Calculated properties

gas-phase reaction SiMe3(O2CH) → SiMe3 + O2CH / CCSD(T)//PBE0-D3(BJ) (remark: not checked against measurements; a large T1 diagnostic; the program warned about an electronic state) / bond dissociation enthalpy at 298 K: 526.5 kJ/mol
gas-phase reaction RhCl2 → RhCl + Cl / CCSD(T)//PBE0-D3(BJ) (remark: not checked against measurements; spin-orbit coupling is treated only roughly; the program warned about an electronic state) / bond dissociation enthalpy at 298 K: 306.7 kJ/mol